Calculated properties

r2SCAN meta-GGA run on Au3Pd3Zr (P63/m) finished: mean interband ε2 from 800 to 2500 nm = 48